First-principles data

Compound & Case & Functional & mag. moment on the Si (atomic spheres, 44.91 fs) [μ_B] & mag. moment on the Si (atomic spheres, 55.17 fs) [μ_B] & mag. moment on the Si (atomic spheres, 65.16 fs) [μ_B] & mag. moment on the Si (atomic spheres, 75.88 fs) [μ_B] & mag. moment on the Si (atomic spheres, 87.8 fs) [μ_B] & mag. moment on the Si (atomic spheres, 100.85 fs) [μ_B] \\
\hline
Br-terminated Si(100)-(2×1) (one Br per dimer atom) & recoil ejection of Si from the surface, surface-normal outward recoil, E$_{r}$ = 17.93 eV, Si with 4 Si-Si bonds to the surface, 3.31 Å below the topmost atom, lateral cell 1.18 nm², 0 K, one trajectory & r2SCAN molecular dynamics & 0.16 & 0.19 & 0.25 & 0.31 & 0.36 & 0.48 \\